Calculated properties

| compound | system | method | remark | net number of Nb atoms deposited per unit area per cycle at 100 °C [atoms/nm²] | net number of Si atoms deposited per unit area per cycle at 100 °C [atoms/nm²] | net number of Nb atoms deposited per unit area per cycle at 200 °C [atoms/nm²] | net number of Si atoms deposited per unit area per cycle at 200 °C [atoms/nm²] | net number of Nb atoms deposited per unit area per cycle at 300 °C [atoms/nm²] | net number of Si atoms deposited per unit area per cycle at 300 °C [atoms/nm²] |
|---|---|---|---|---|---|---|---|---|---|
| thermal ABC-type ALD of NbSi2 (A = NbF5, B = Si2Cl6, C = H2) on Si-terminated NbSi2(10-12) | doses: 10 Pa for 2 s then 100 Pa for 10 s then 100 Pa for 10 s, with 5 s purges | a mean-field microkinetic model on r2SCAN+rVV10//rev-vdW-DF2 (worse than guessing on published processes) | this model missed its lab check; saturation is unsure, as dense layers rebuild the surface; no growth of NbSi2; that may be false, as this functional puts deposition too far uphill; not yet steady | 0.0067 | -0.011 | 0.00 | 0.00 | -0.0050 | -0.010 |